We ran HSE06-D3(BJ) on r²SCAN+rVV10 geometries on one Br atom on free-standing graphene with a single C vacancy (remark: r2SCAN+rVV10 missed the one such barrier measured; partly strain, at r2SCAN+rVV10's lattice constant) and found that its energy relative to an adatom on the pristine sheet, at the transition state for passing through is 3.51 eV.